Computed values

formula, case, functional, remark, result
InGaZnO4 in the amorphous state, metal atom (of those within 4 Å) whose 1s level changes most at an O vacancy (charge +2), LAK ΔSCF on r²SCAN geometries, "not checked against measurements; a learned potential made the glass; without the cell's charged background, about 0.2 eV higher per unit of positive charge; some sites include a lasting rearrangement of the glass", "core-level In 3d binding-energy shift (relative to its element's mean in the defect-free film, mean over 24 sites where that is In) 0.41 eV; core-level In 3d binding-energy shift (relative to its element's mean in the defect-free film, lowest of 24 sites where that is In) -0.18 eV; core-level In 3d binding-energy shift (relative to its element's mean in the defect-free film, highest of 24 sites where that is In) 0.89 eV"
"indium zinc oxide (amorphous, 2 In per 1 Zn)", "In atom (neighbours O at 2.11, 2.12, 2.21 and 2.22 Å; H at 1.79 Å; nearest metal In at 3.24 Å; 1.79 Å from the defect) at an O vacancy holding two H (charge +2; as one H on metal and a hydroxyl; the missing O was bonded to 4 In; nearest metals In at 1.9 Å, In at 2.4 Å, In at 2.5 Å, In at 2.9 Å and Zn at 3.5 Å)", r²SCAN ΔSCF, "not checked against measurements; a learned potential made the glass; without the cell's charged background, about 0.2 eV higher per unit of positive charge", core-level In 3d binding-energy shift (relative to its element's mean in the defect-free film) 0.27 eV
amorphous In-Ga-Zn-O (In:Ga:Zn = 3:1:1), "In atom (neighbours O at 2.10, 2.21, 2.23, 2.35 and 2.40 Å; H at 1.81 Å; nearest metal Zn at 2.95 Å; 1.81 Å from the defect) at an O vacancy with one H 2.2 Å away (charge -1; as H on metal; the missing O was bonded to 2 In and 1 Zn; the metals nearest to the vacant site are In at 1.6 Å, Zn at 1.7 Å, In at 2.4 Å, Ga at 3.3 Å and In at 3.5 Å)", LAK ΔSCF on r²SCAN geometries, "not checked against measurements; a learned potential made the glass; it may ionize in a larger cell; metals trap two of the electrons, and in HSE06 such forms are almost never as stable as charge +1; without the cell's charged background, about 0.2 eV higher per unit of positive charge", core-level In 3d binding-energy shift (relative to its element's mean in the defect-free film) -0.16 eV
amorphous In-Ga-Zn oxide (In:Ga:Zn = 3:2:1), "In atom (with a share of the trapped electrons; neighbours O at 2.16, 2.17, 2.21, 2.22 and 2.28 Å; nearest metal In at 2.92 Å; 4.47 Å from the defect) at interstitial H (charge -1; as a hydroxyl; nearest metals Ga at 2.3 Å, Ga at 2.5 Å, In at 2.6 Å, In at 3.1 Å and In at 3.2 Å)", LAK ΔSCF on r²SCAN geometries, "not checked against measurements; a learned potential made the glass; metals trap two of the electrons, and in HSE06 such forms are almost never as stable as charge +1; includes a lasting rearrangement of the glass; without the cell's charged background, about 0.2 eV higher per unit of positive charge", core-level In 3d binding-energy shift (relative to its element's mean in the defect-free film) -0.40 eV